With HSE06-D3(BJ)//r²SCAN+rVV10 with a CCSD(T) cluster correction, we obtain for the etch step (*Si)3Si• + CF3I(g) → (*Si)3SiI + CF3(g) (the dangling bond taking I from CF3I) on F-terminated Si(111) with one F per top-layer Si atom (1.15 nm² slab cell) (remark: not checked against measurements) an E_ads of the reactant prior to reaction (more negative = stronger binding) of -0.35 eV, an overall reaction energy, separated reactants to separated products of -0.67 eV, a ΔE from separated reactants to adsorbed products, prior to desorption of -0.77 eV and an E_des of the gaseous product of 0.10 eV.

With r²SCAN+rVV10, we obtain for the reaction Al-O-H* + HfCl4 → Al-O-HfCl3* + HCl (next cycle's ligand exchange; following O-H* + AlMe3 → O-AlMe2* + CH4 and then O-AlMe2* + H2O → O-AlMe(OH)* + CH4 and then O-AlMe(OH)* + H2O → O-Al(OH)2* + CH4; the grafted Al is bonded to one O and one OH of the surface) on α-cristobalite SiO₂(101) surface with a single-silanol density of 4.9 nm⁻² (in-plane supercell area 1.63 nm²) (remark: not checked against measurements) an adsorption energy before reaction, E(adsorbed) − E(separated) of -1.80 eV, a reaction energy ΔE, separated reactants → separated products of -0.41 eV, a reaction energy from separated reactants to separated products, best site found of -0.65 eV, an energy of the adsorbed products relative to the separated reactants, before desorption of -0.71 eV and a product desorption energy of 0.30 eV.